Computed values

H interstitial near the m-HfO₂(001)/a-SiO₂ interface, 5.6 Å into the monoclinic HfO2 from interface 2, bonded to 1 O at charge +1, bonded to 3 Hf at charge -1
functional: HISS
remark: one site in one model; a metastable level in HSE06; the H stays a proton, with its electrons on the stack's own atoms; the same calculation in HSE06 missed its lab check
trap level E_t(+1/0) above E_V of monoclinic HfO₂: 6.15 eV